single Ir adatom on a pseudomorphic Rh monolayer on Ir(111); r²SCAN+rVV10 (remark: the added element's arrangement is assumed); energy of the hcp hollow relative to the fcc hollow: -0.071 eV
a single Mo adatom on one layer of pseudomorphic Co on Ru(0001); DFT-PBEsol (remark: the added element's arrangement is assumed); energy of the hcp hollow relative to the fcc hollow: -0.428 eV